Simulation summary

[r2SCAN] NbZr4C5 in R-3m, C-site N (N_C) (site 1 of 3), 20% N doping: density of states within about 0.4 eV of the Fermi energy = 0.236 states/eV per atom
[AM05] Zr5HfP6 in C2/m, Zr-site Ta (Ta_Zr) (site 3 of 3), 1 out of 15: density of states within about 0.4 eV of the Fermi energy = 0.510 states/eV per atom
[PBEsol+D3(BJ)] AgBSe2 in P-1 (remark: doubtful: it includes the strain energy of another functional's geometry): ΔHf = 0.13 eV/atom
[r2SCAN] InAgSe2 in R-3m, (11-20) surface, film thickness 5.9 Å: average nearest-neighbor distance ⟨dNN⟩ = 2.652 Å, geometric slab thickness excluding atomic radii = 3.996 Å, shortest interatomic contact = 2.594 Å
[r2SCAN] NbCrTe5 in P21/m, (010) surface, 5.7 Å film: maximum atom-resolved spin moment = 3.640 μB
[HSE06] SrGeOSe2 in P212121: ΔHf = -1.57 eV/atom
[PBEsol] Zn4Mg3Se7 in R3m: second-order elastic constant C13 = 35.78 GPa, second-order elastic constant C33 = 101.0 GPa, second-order elastic constant C44 = 15.99 GPa, Poisson's ratio νH in the Hill approximation = 0.336
[r2SCAN] Ti2TaSr3O9 in P-3m1, neutral Sr vacancy (V_Sr) (site 1 of 2), 30-atom supercell: mean radial shift ⟨Δr⟩ of the defect's first neighbours (negative if inward) = 0.043 Å, largest atomic shift in the host crystal = 0.108 Å
[r2SCAN+D3(BJ)] ordered CdIn0.5Al1.5O4 in Cm, Cd-site Ag (Ag_Cd) (site 2 of 2), 1 out of 4: total spin magnetic moment of the cell = 1 μB, maximum atom-resolved spin moment = 0.316 μB
[LDA] ordered Nb2CSi0.5Sn0.5 in P-6m2, neutral Si-on-Sn antisite (Si_Sn), 32-atom supercell: density of states within about 0.4 eV of the Fermi energy = 0.480 states/eV per atom
[HSE06] Cd2CaCs2Te4 in C2/m, neutral Cd self-interstitial (Cd_i), 36-atom simulation cell, with respect to the elemental phases: defect formation enthalpy ΔHf = 1.47 eV
[r2SCAN+rVV10] Au2MnMg in Fm-3m, (110) surface, film thickness 9.0 Å: near-EF spin polarization = -18.36 %, maximum atom-resolved spin moment = 4.466 μB
[r2SCAN] Sc2C in P-3m1, Sc-site Ag (Ag_Sc), 12.5% Ag doping: density of states within about 0.4 eV of the Fermi energy = 0.434 states/eV per atom
[HSE06] FeSc4Te in C2/c (remark: doubtful: it includes the strain energy of another functional's geometry): ΔHf = -0.33 eV/atom
[HSE06] Al5Ag4 in I4/mmm, (100) surface, film thickness 12.8 Å: work function φ = 4.17 eV
[r2SCAN] Ba2CdSb2 in Ibam: calculated maximum gap around the Fermi energy = 0.560 eV, calculated energy of the lowest unoccupied state relative to the highest occupied state = 0.560 eV
[PBEsol] MgHfPt2Sb2 in Fdd2, neutral Hf vacancy, 24-atom cell: calculated energy of the lowest unoccupied state relative to the highest occupied state = 0.000 eV
[r2SCAN] MoBa2O4 in I4/mmm, neutral interstitial B atom (B_i), 35-atom simulation cell, with respect to the elemental phases: defect formation enthalpy ΔHf = 7.21 eV
[HSE12s] Pt3B in P2221, neutral interstitial H atom (H_i), 32-atom supercell: density of states within about 0.4 eV of the Fermi energy = 0.321 states/eV per atom
[r2SCAN] RuMnCrSb in F-43m, neutral Cr vacancy (V_Cr), 32-atom simulation cell, with respect to the elemental phases: defect formation enthalpy ΔHf = -1.45 eV
[HSE12s] CuScSe2 in C2/m, (100) surface, film thickness 12.5 Å: calculated minimum direct band gap = 1.745 eV
[PBEsol] Cr in Pm-3n, Na substituting for Cr (12-fold site), 1 in 32: substitutional energy = 5.17 eV
[HLE16] V4MgS8 in F-43m, (001) surface, film thickness 9.7 Å: valence band maximum below the vacuum level = 7.46 eV
[r2SCAN] Pd4RhFe4 in I4/mmm: density of states within about 0.2 eV of the Fermi energy = 0.639 states/eV per atom, near-EF spin polarization = -53.50 %, maximum atom-resolved spin moment = 3.332 μB
[PBEsol] WTaCN in P-6m2, (11-20) surface, film thickness 7.3 Å: specific surface energy = 3.44 J/m²
[MACE-MPA-0 (machine-learned potential)] Zn4Hg2SeTe5 in P3m1, neutral Te vacancy (V_Te) (site 1 of 5), 36-atom simulation cell, with respect to the elemental phases: defect formation enthalpy ΔHf = 2.94 eV
[LDA] CuNiSb2 in P-3m1: density of states within about 0.2 eV of the Fermi energy = 0.383 states/eV per atom, average vF = 7.282 10⁵ m/s
[PBEsol] ordered Fe2Ga0.5Al2.5 in P4/mmm: density of states within about 0.4 eV of the Fermi energy = 0.831 states/eV per atom, near-EF spin polarization = -35.41 %, maximum atom-resolved spin moment = 0.765 μB
[PBEsol+DMFT] GaRhVTi in F-43m, Rh-site Ru (Ru_Rh), 1 out of 8: maximum PM-phase persistent d-shell moment = 2.605 μB, max. d-shell μ_inst = 2.947 μB
[r2SCAN+rVV10] OsLi4H6 in R-3c, Os-site Co (Co_Os), 1 out of 4: total spin magnetic moment of the cell = 1 μB, maximum atom-resolved spin moment = 0.637 μB
[r2SCAN+SOC] ThNa2F6 in P321, (10-10) surface, film thickness 15.6 Å (remark: doubtful: it includes the strain energy of another functional's geometry): specific surface energy = 0.32 J/m²
[PBEsol] FeB2 in P63/mmc, (10-10) surface, 4.8 Å film: specific surface energy = 2.71 J/m²